DFT-PBE run on Ta3Si in I-4, tetragonal, no spin finished: ρ = 13.91 g/cm3, E_coh = 7.66 eV per atom, DOS at the Fermi level = 0.61 per eV per atom [observed: Ta3Si (PTi3 type, P42/n): density = 14.11 g/cm³]
DFT-r2SCAN run on Ca2EuPd4As4 in Pmmm, orthorhombic finished: ρ = 7.11 g/cm3, energy above the lowest-energy combination of other phases = 2 meV per atom, E_coh = 4.10 eV per atom, DOS at the Fermi level = 0.44 per eV per atom
DFT-r2SCAN run on Ta3Ni4Ru2Ga3 in I4/mmm, tetragonal finished: ρ = 12.12 g/cm3, E_coh = 5.73 eV per atom, DOS at the Fermi level = 0.63 per eV per atom
DFT-r2SCAN run on CaTa2O6 in Pmmn finished: ρ = 7.91 g/cm3, energy above the lowest-energy combination of other phases = 112 meV per atom, E_coh = 7.07 eV per atom
DFT-r2SCAN run on Ni6Cd2CN in P4/mmm finished: ρ = 8.98 g/cm3, energy above the lowest-energy combination of other phases = 6 meV per atom, E_coh = 4.29 eV per atom, DOS at the Fermi level = 0.53 per eV per atom
r2SCAN+U run on CuMnO3 in P-1 finished: ρ = 5.71 g/cm3, energy above the lowest-energy combination of other phases = 6 meV per atom
r2SCAN+rVV10 run on RbRuBr3 in Pm-3m, cubic finished: ρ = 5.06 g/cm3, E_coh = 3.18 eV per atom
r2SCAN+U run on TlMo2F7 in Fm-3m finished: ρ = 6.19 g/cm3, energy above the lowest-energy combination of other phases = 296 meV per atom